Computed values

- polar orthorhombic (Pca21) ZrO2 with Ge on 6.25% of the cation sites, clamped to the polar phase's (001) plane at +2% biaxial strain, in its own lowest orientation, one quasi-random Zr30Ge2O64 cell: r²SCAN+rVV10 effective coordination number of Ge 5.5, mean bond length of Ge 1.916 Å, effective coordination number of Zr 6.3, mean bond length of Zr 2.136 Å, effective coordination number of O 3.1, mean bond length of O 2.117 Å
- antipolar Pbca phase of Hf0.5Zr0.5O2 with 6.25% Ge substitution on the cation sublattice, on a (001) polar-phase template at 0% epitaxial strain, in its own energetically favored orientation, one Hf15Zr15Ge2O64 quasirandom configuration: r²SCAN+rVV10 effective coordination number of Ge 5.8, mean bond length of Ge 1.950 Å, effective coordination number of Hf 6.8, mean bond length of Hf 2.135 Å, effective coordination number of Zr 6.8, mean bond length of Zr 2.148 Å